Cl on O's site in amorphous In-Ga oxide (In:Ga = 1:2), charge +1, as a chloride ion, with Cl bonded to Ga at 2.25 Å, Ga at 2.39 Å | r2SCAN (remark: a learned potential made the glass) | highest harmonic frequency from a partial Hessian of the defect atoms only: 362 cm-1 | Bader charge q_Bader of that Cl: -0.66 e
a-InGaZnO (In:Ga:Zn = 2:3:1) with one O atom replaced by F, charge +1, as a fluoride ion, with F bonded to Zn at 2.02 Å, Zn at 2.03 Å, Ga at 2.14 Å, In at 2.57 Å | r2SCAN (remark: a learned potential made the glass; a lower form of another sort isn't counted) | highest harmonic frequency from a partial Hessian of the defect atoms only: 372 cm-1 | Bader charge q_Bader of that F: -0.80 e
interstitial O in amorphous In-Ga-Zn oxide (In:Ga:Zn = 1:2:1), charge -2, as an oxide ion, with O bonded to Ga at 2.02 Å, Zn at 2.05 Å, In at 2.08 Å, In at 2.43 Å | r2SCAN (remark: a learned potential made the glass) | highest harmonic frequency from a partial Hessian of the defect atoms only: 539 cm-1 | Bader charge q_Bader of that O: -1.29 e
F_O in amorphous In-Zn oxide (In:Zn = 1:2), net charge +1, fluoride-type F, bonds Zn 1.95 Å / Zn 2.19 Å / In 2.20 Å | r2SCAN (remark: a learned potential made the glass) | highest harmonic frequency from a partial Hessian of the defect atoms only: 407 cm-1 | Bader charge q_Bader of that F: -0.79 e
F_O in amorphous In-Zn oxide (In:Zn = 1:3), net charge +1, fluoride-type F, bonds In 2.16 Å / In 2.31 Å / Zn 2.46 Å | r2SCAN (remark: a learned potential made the glass) | highest harmonic frequency from a partial Hessian of the defect atoms only: 352 cm-1 | Bader charge q_Bader of that F: -0.81 e
F_O in amorphous In-Zn oxide (In:Zn = 1:5), charge +1, as a fluoride ion, with F bonded to Zn at 2.07 Å, In at 2.23 Å, Zn at 2.24 Å | r2SCAN (remark: a learned potential made the glass) | highest harmonic frequency from a partial Hessian of the defect atoms only: 301 cm-1 | Bader charge q_Bader of that F: -0.80 e
Cl on O's site in amorphous In-Ga-Zn oxide (In:Ga:Zn = 5:1:6), charge +1, as a chloride ion, with Cl bonded to Ga at 2.27 Å, In at 2.46 Å | r2SCAN (remark: a learned potential made the glass; a lower form exists) | highest harmonic frequency from a partial Hessian of the defect atoms only: 287 cm-1